First-principles data

ordered In0.5Al0.5P0.5Sb0.5 [Pmm2, no. 25] (uniaxially strained by +2.25% along [100]) was studied in GGA-PBEsol, where its cell volume per atom equals 27.2 Å3/atom.